Calculated properties

M-phase (P21/c) Hf0.5Zr0.5O2 (110) film with 8 layers of metal ions and vacuum on both sides, Hf and Zr in alternate planes, with 1 H2O taken up on each face per 38 Å² cell
functional: r²SCAN+rVV10
remark: not checked against measurements; sensitive to the arrangement of H
mean cation Bader charge QB in cation layer 7 from the higher-vacuum-level side: 2.66 e
mean cation Bader charge QB in cation layer 8 from the higher-vacuum-level side: 2.62 e

unsupported (011) nanosheet comprising 8 cationic layers of orthorhombic Pca21-HfO2, polar axis c, with 1 × (O replaced by 2 Cl) on each face per 37 Å² cell
functional: r²SCAN+rVV10
remark: not checked against measurements; it may have no barrier to the lower form; only metastable
⟨q_Bader⟩ of cations in cation layer 7 (numbered from the surface that P points to): 2.66 e
⟨q_Bader⟩ of cations in cation layer 8 (numbered from the surface that P points to): 2.60 e

unsupported (111) nanosheet comprising 8 cationic layers of orthorhombic Pca21-ZrO2, polar axis c, with 1 × (OH⁻ added on the positive face and H⁺ added on the negative face) per 46 Å² cell
functional: r²SCAN+rVV10
remark: not checked against measurements
⟨q_Bader⟩ of cations in cation layer 7 (numbered from the surface that P points to): 2.68 e
⟨q_Bader⟩ of cations in cation layer 8 (numbered from the surface that P points to): 2.66 e